Calculated properties

formula, symmetry, system, method, remark, result
(101) face of α-cristobalite (SiO₂) bearing 4.9 single silanols (≡Si–OH) per square nanometre, -, "reaction O-AlMeCl* + H2O → O-AlMe(OH)* + HCl (co-reactant's ligand exchange; following O-H* + AlMe2Cl → O-AlMeCl* + CH4; the grafted Al is bonded to one O and one OH of the surface), in-plane supercell area of 1.63 nm²", r²SCAN+rVV10, -, final length of the Al-O bond formed in the reaction 1.74 Å
hexagonal La2O3, P-3m1, "Sr on La's site next to Y on La's site, charge 0, spin 1/2, about C1 symmetry, nucleus: La with 7 O at 2.32 to 2.85 Å, 2.85 Å from the atom with the most spin", r²SCAN on HSE06 geometries, "a lower, rearranged state exists; the isotropic part lacks core polarization", ¹³⁹La Fermi contact hyperfine coupling 2.80 MHz; lanthanum-139 axial hyperfine parameter b (with A∥ = a + 2b) 11.6 MHz
reaction Ru(C2H5)Cp(CO)2* → Ru(CH3CH)Cp(CO)2* + H* on Ru(10-15) precovered with 11.8 H per nm², -, in-plane cell area 1.69 nm², RPBE//rev-vdW-DF2, it binds differently on the clean surface; the top lies below the separated reactants or products, "transition-state energy relative to that on the clean surface, both referenced to the gas phase 1.06 eV"
non-crystalline In-Ga oxide of metal composition In:Ga = 3:1, -, "O atom (neighbours Ga at 1.86 Å (which has 4 O), In at 2.07 Å (6 O), In at 2.09 Å (6 O); 2.92 Å from the defect) at an O vacancy (charge +2; the missing O was bonded to 4 In; nearest metals In at 2.5 Å, In at 2.6 Å, In at 2.7 Å, In at 2.8 Å and Ga at 2.9 Å)", r²SCAN ΔSCF, "not checked against measurements; a learned potential made the glass; without the cell's charged background, about 0.2 eV higher per unit of positive charge", O 1s core-level shift (CLS) from the mean O binding energy in the pristine film -0.09 eV
"missing O atom with H added, near the boundary of amorphous Al₂O₃ on amorphous SiO₂", -, 2.6 Å from interface 1 on the amorphous Al₂O₃ side, DFT-HSE06, one site in one model; a metastable level; includes a wider rearrangement of the stack; an unsure charge correction; this method missed its lab check, (0/-1) charge transition level above the VBM of amorphous Al₂O₃ 4.20 eV
TaN, P-6m2, Ge on N's site, PBEsol on r²SCAN geometries, not checked against measurements; may not be converged with the cell's size, solution energy of Ge relative to bulk Ge and N₂ 6.91 eV
"SiH₂I₂* → SiHI₂* + H*, Co/Si-terminated CoSi(100), 2.6 acac nm⁻² precoverage", -, "1.56 nm² cell, acac: acetylacetonate", rev-vdW-DF2, -, "d_TS(Si-H), breaking bond 2.65 Å; imaginary frequency of the transition state (magnitude, rigid slab) 342 cm⁻¹; transition-state net Bader charge of the adsorbate -0.33 e; ΔZPE‡ (forward) -0.05 eV"
bare bixbyite Y2O3(111), -, "reaction Y(tfac)2* + Htfac(g) → Y(tfac)3* + H* (on O) (tfac = trifluoroacetylacetonate) at a top Y atom (originally bonded to 5 O), 1.94 nm² cell", r²SCAN+rVV10, not checked against measurements; a state may be metastable, ligand uptake energy (negative = exothermic) -2.37 eV
an O vacancy in amorphous Ga-Zn oxide (Ga:Zn = 1:1), -, mean over sites, DD-PBE0 + transition-state theory with r²SCAN prefactors, "a learned potential made the glass; not checked against measurements; leaves out hops that are too fast for the theory, which lowers the mean", "log10(k/s⁻¹) for the lowest-barrier vacancy jump at 250 °C, q = +2 4.8; log10(k/s⁻¹) for the lowest-barrier vacancy jump at 400 °C, q = +2 6.6"
Ga on Ru's site in amorphous Ru72B28, -, mean over sites, RPBE on r²SCAN geometries, not checked against measurements; a learned potential made the glass; some hops end in hardly any well; only 2 sites gave a value; sites were chosen for an easy hop of the host's atom, E_m (hop into adjacent Ru vacancy) 0.47 eV
"the aqueous oxidation of the Si-Si bond of Si(OH)-Si at a corner of a ten-atom cage cut from silicon and capped with H, as on a (111) face (a cluster model of silicon) by H2O2 with HF", -, "3 further explicit waters, etchant at 1 mol/L, its parts already together, multistep oxidation", ωB97M-V/C-PCM//B3LYP-D4, this method missed its lab check, "free energy of the pre-reaction complex with respect to the isolated reactants at 25 °C 22.7 kJ/mol; free energy of TS1 with respect to the isolated reactants at 25 °C (Si–O formation with 3 H transfers) 106.0 kJ/mol; ΔG of the adduct intermediate with respect to the separate reactants at 25 °C 97.3 kJ/mol; Gibbs free energy change from the free reactants to the second transition state (Si–O bond forms as the Si–Si and O–O bonds break, with 3 hydrogen transfers) at 25 °C 101.7 kJ/mol; free energy of the product complex with respect to the isolated reactants at 25 °C -490.0 kJ/mol"
Ni3Al, Pm-3m, "L12 structure, in tension along [100], other stresses relaxed", RPBE, not checked against measurements; in PBEsol an instability sets in before the peak, ε_eng at peak tensile stress 35 %
near-interface Si vacancy in SiO₂/Si₀.₇₅Ge₀.₂₅(110) with the Si₀.₇₅Ge₀.₂₅ strained to match Si, -, "d_int = 0.8 Å in Si₀.₇₅Ge₀.₂₅ (interface #1), 1NN shell: 1 O, 3 Si", DFT-HSE06, one site in one model; one charge is only metastable; includes a wider rearrangement of the stack; this method missed its lab check, defect transition level (-1/-2) above E_V of Si₀.₇₅Ge₀.₂₅ 1.19 eV; CTL (-1/-2) depth below the Si₀.₇₅Ge₀.₂₅ CBM -0.29 eV; (-1/-2) charge transition level above the VBM of amorphous SiO₂ 5.00 eV; E_CBM(a-SiO₂) − ε(-1/-2) 2.47 eV
ZrC, Fm3̄m, "tungsten diffusing by the vacancy mechanism, Zr-site substitutional–vacancy pair, vacancy also on the Zr site", DFT-r2SCAN, not checked against measurements, solute–vacancy binding energy (positive = attractive) 0.73 eV
Mg_Zr in a-Zr₄₁Si₁₁N₄₈, -, "mean across local environments, one per site", RPBE on r²SCAN geometries, not checked against measurements; a learned potential made the glass, substitution energy with bulk Mg and bulk Zr as reference states 1.44 eV
displacement of one H₂O from [Cu(H₂O)₆]²⁺(aq) by C₈H₄O₄²⁻(aq) to form [Cu(C₈H₄O₄)(H₂O)₅](aq), -, "ligand, in any protonation state: phthalate", ωB97M-V/SMD//B3LYP-D4 with no outer waters, this method missed its lab check; the method's mean absolute error on like measurements is 9.3 log units, common logarithm of the equilibrium binding constant at 25 °C 13.6; standard Gibbs energy of reaction (Δ_rG°) at 25 °C -77.4 kJ/mol
interstitial O in amorphous Ga-Zn oxide (Ga:Zn = 2:1), -, mean over sites, r²SCAN + transition-state theory, a learned potential made the glass; not checked against measurements; it may sooner change its charge at most sites; a lower hop is often missed, "log10 of the O-O bond-switching rate per second to another O pair over the lowest barrier, charge 0, T = 100 °C -0.5; log10 of the O-O bond-switching rate per second to another O pair over the lowest barrier, charge 0, T = 250 °C 3.4; log10 of the O-O bond-switching rate per second to another O pair over the lowest barrier, charge 0, T = 400 °C 5.5"
amorphous In-Ga-Zn oxide (In:Ga:Zn = 1:4:1), -, "Ga atom (bonded to 5 O; 3.46 Å from the defect) at an O vacancy (charge 0; the missing O was bonded to 3 Ga; nearest metals Ga at 1.5 Å, Ga at 1.6 Å, Ga at 2.6 Å, Ga at 3.5 Å and Zn at 3.5 Å)", HSE06 on r²SCAN geometries, such values missed their lab check; a learned potential made the glass, nuclear quadrupole coupling constant C_Q of ⁷¹Ga -16.2 MHz
IrSi, Pnma, "yttrium dopant on an iridium site, chemical potentials bounded by the elemental phases or spontaneous vacancy formation, competing compounds not considered", PBEsol on r²SCAN geometries, not checked against measurements, "Y impurity formation energy in the Ir-rich limit, referenced to bulk Y 1.17 eV; Y impurity formation energy in the Si-rich limit, referenced to bulk Y -0.29 eV"
zinc-blende ZnS, F4̄3m, "cobalt dopant on a zinc site, net spin moment: 3 μB for charge 0, 2 μB for charge -1", DFT-r2SCAN, such values missed their lab check, emission FWHM at 0 K for hole capture in charge state -1 0.20 eV
TiSi₂, Cmcm, "one excess Al atom, on a Si site, having kicked out the Si atom", DFT-r2SCAN, -, Al magnetic moment 0 μB; trace of the relaxation volume tensor 22.3 Å³; closest Al-Si contact 2.37 Å; closest Al-Ti contact 2.55 Å
Ru₂Al₃, I4/mmm, "gallium diffusing by the vacancy mechanism, Al-site substitutional–vacancy pair, vacancy also on the Al site", PBEsol on r²SCAN geometries, not checked against measurements; an upper bound; activation energies built on it missed their lab check, "in-plane migration barrier, (001) plane 0.85 eV; upper limit on the migration energy for diffusion in all three dimensions 3.42 eV; highest saddle-point energy for solute jumps, relative to the most stable solute–vacancy pair 0.64 eV"
the gas-phase dissociative electron attachment e⁻ + MoO2(NH2)(iPr-amd) → MoO(NH2)(iPr-amd)⁻ + O, -, "iPr-amd: N,N'-diisopropylacetamidinato", r²SCAN-D4//ωB97X-D3(BJ), not checked against measurements, 0 K thermochemical limit for the reaction 5.95 eV
amorphous InGaZnO_x (In/Ga/Zn molar ratio 5/1/6), -, "Zn atom (bonded to 4 O; 3.79 Å from the defect) at an O vacancy with one H 2.5 Å away (charge -1; as H on metal; the missing O was bonded to 3 In; the metals nearest to the vacant site are In at 1.9 Å, In at 2.2 Å, In at 2.4 Å, In at 2.5 Å and Ga at 3.6 Å)", DFT-r2SCAN, "not checked against measurements; a learned potential made the glass; it may ionize in a larger cell; metals trap two of the electrons, and in HSE06 such forms are almost never as stable as charge +1; includes a lasting rearrangement of the glass; without the cell's charged background, about 0.2 eV higher per unit of positive charge; with the core hole its sign may differ", "Zn 1s XPS binding energy shift (initial-state approximation) referenced to the mean of all Zn sites in the defect-free film -0.23 eV; initial-state contribution to the Zn 1s binding energy shift, referenced to the same atom with no defect present -0.22 eV"